DFT results

DFT-r2SCAN run on Pb6Cu2Sn2Se9 [R-3m] finished: ΔHf = -0.5 eV/atom
r2SCAN+U run on monoclinic Fe4Ca5NaO10 [C2] finished: ΔHf = -2.4 eV/atom
DFT-r2SCAN run on hexagonal PdLi2 [P6_3/mmc] finished: ΔHf = -0.3 eV/atom
DFT-PBE run on B13C2 [R-3m] finished: ΔHf = -0.1 eV/atom